Calculated properties

Task: estimate the r²SCAN result for Ca8RhZn2 (space group C2/m).
Answer: principal component of the electric field gradient at the rhodium site 3.17 ×10²¹ V/m², asymmetry parameter of the electric field gradient at Rh 0.92, principal component of the electric field gradient at the zinc site -2.73 ×10²¹ V/m², asymmetry parameter of the electric field gradient at Zn 0.59, Zn quadrupolar coupling magnitude 8.04 MHz and highest nuclear quadrupole resonance frequency of zinc 2.28 MHz

Q: What does r²SCAN give for Sr2Cu3Ga5 (space group P-4m2)?
A: The principal component of the electric field gradient at the strontium site is -1.78 ×10²¹ V/m², the asymmetry parameter of the electric field gradient at Sr is 0.20, the Sr quadrupolar coupling magnitude is 13.1 MHz and the highest nuclear quadrupole resonance frequency of strontium is 2.18 MHz.

Q: What does r²SCAN give for Pd2SnTe (space group P21/c)?
A: The principal component of the electric field gradient at the tin site is 8.20 ×10²¹ V/m², the asymmetry parameter of the electric field gradient at Sn is 0.64, the principal component of the electric field gradient at the tellurium site is 11.3 ×10²¹ V/m² and the asymmetry parameter of the electric field gradient at Te is 0.62.

Q: What does r²SCAN give for ZrPd2Zn3 (space group P6/mmm)?
A: The principal component of the electric field gradient at the zirconium site is 11.6 ×10²¹ V/m², the asymmetry parameter of the electric field gradient at Zr is 0.00, the Zr quadrupolar coupling magnitude is 49.3 MHz, the highest nuclear quadrupole resonance frequency of zirconium is 14.8 MHz, the principal component of the electric field gradient at the zinc site is 5.33 ×10²¹ V/m² and the asymmetry parameter of the electric field gradient at Zn is 0.91.